We ran r2SCAN+rVV10 on the reaction Si-H* + Ti(OMe)4 → Si-Ti(OMe)3* + MeOH (ligand exchange on a hydrogen-ended surface) on H-terminated Si(100)-(2×1) with one H per dimer atom (1.18 nm² cell) (remark: not checked against measurements) and found that its energy of adsorption of the unreacted species (exothermic taken as negative) is -0.55 eV, its reaction energy after byproduct desorption, relative to the separated reactants is 0.65 eV, its energy of the adsorbed products relative to the separated reactants, prior to desorption is -0.02 eV and its energy required to desorb the gaseous product is 0.67 eV.
We ran RPBE//r2SCAN+rVV10 on the reaction O-MoCl4* + H2O2 → O-MoCl3(OOH)* + HCl (co-reactant's ligand exchange; following O-H* + MoCl5 → O-MoCl4* + HCl; the grafted Mo is bonded to one O of the surface) on hydroxylated α-cristobalite SiO2(101) with 4.9 single silanols per nm² (1.63 nm² cell) (remark: not checked against measurements) and found that its precursor-state adsorption energy before reaction (negative = bound) is -0.22 eV and its reaction energy at the most stable site found, from separated reactants to separated products is -0.05 eV.
When the etch step (*N)2(*NH)SiH + HF(g) → (*N)2SiHF···*NH2 (HF adding across the Si-N back bond (to *NH)) on β-Si3N4(0001) with 6.0 Si-H and 6.0 NH per nm² (1.50 nm² cell) is calculated with HSE06-D3(BJ)//r2SCAN+rVV10 with a ωB97M-V cluster correction (remark: not checked against measurements), the adsorption energy of the pre-reaction complex (negative if exothermic) is -0.46 eV and the product energy minus the sum of the isolated reactant energies is 0.05 eV.
When the reaction Ga(C2H5)3(g) → Ga(C2H5)2* + C2H5* (dissociative adsorption) at two bonded surface atoms (bare Ge and bare Ge) on otherwise H-saturated Ge(110) (1.36 nm² cell) is calculated with rev-vdW-DF2//r2SCAN+rVV10 (remark: not checked against measurements), the precursor-state adsorption energy before reaction (negative = bound) is -0.70 eV and the reaction energy with the separated reactants as the zero of energy, to the product is -1.76 eV.